First-principles data

| Formula | Symmetry | Functional | Result |
|---|---|---|---|
| MnNbS4 | P2/m, no. 10 | HSE06 | calculated electronic band gap 0.00 eV |
| Sr15Pd5O24 | R32, no. 155 | r2SCAN | E_form -2.32 eV/atom |